First-principles data

Crystal; Symmetry; Functional; Result
PtPdMg4Si2; P-6m2, No. 187; r2SCAN; DOS at EF with SOC 0.24 per eV per atom
W2VSe4S2; P3m1, No. 156; r²SCAN+rVV10; DOS at EF with SOC 0.14 per eV per atom
In8PtCa2; P4/mmm, No. 123; r2SCAN; DOS at EF with SOC 0.34 per eV per atom
Hf4InTe8; R-3m, No. 166; r²SCAN+rVV10; DOS at EF with SOC 0.35 per eV per atom
Nb4TaS8; P63/mmc, No. 194; r2SCAN; "DOS at EF with SOC 0.25 per eV per atom; cohesive energy including spin-orbit coupling 5.63 eV atom⁻¹"
Yb2CdSe4; Fd-3m; r²SCAN+rVV10; DOS at EF with SOC 0.86 per eV per atom
IrRh5S8; F-43m, No. 216; r2SCAN; "DOS at EF with SOC 0.47 per eV per atom; cohesive energy including spin-orbit coupling 4.52 eV atom⁻¹"
Pt6ZrSc; P4/mmm, No. 123; r2SCAN; "DOS at EF with SOC 0.45 per eV per atom; cohesive energy including spin-orbit coupling 6.16 eV atom⁻¹"
AuPt3Pd2; C2/m, No. 12; r2SCAN; DOS at EF with SOC 1.41 per eV per atom
ScAuGaAl; Pmmm; r2SCAN; DOS at EF with SOC 0.36 per eV per atom
Pt2La6Se3S; C2/m, No. 12; r²SCAN+rVV10; DOS at EF with SOC 0.69 per eV per atom
Sn4Pd15Cr; P4/mmm, No. 123; r2SCAN; DOS at EF with SOC 0.44 per eV per atom
PdInSb; F-43m; r2SCAN; DOS at EF with SOC 0.33 per eV per atom
WMoB; Fmmm; r2SCAN; DOS at EF with SOC 0.59 per eV per atom
Hf5O2N5; Cm, No. 8; r2SCAN; "DOS at EF with SOC 0.08 per eV per atom; cohesive energy including spin-orbit coupling 7.28 eV atom⁻¹"
Mn2Au3Zn; Cmmm; r2SCAN; DOS at EF with SOC 0.34 per eV per atom